Simulation summary

Q: What does RPBE-D3//r2SCAN+rVV10 give for Al(iBu)3 adsorbed on α-cristobalite SiO2(101) with 4.9 single silanols per nm² (coverage 0.61 per nm², intact) (remark: the same calculation in r2SCAN+rVV10 missed its lab check)?
A: The adsorption energy (negative if bound) is -1.21 eV.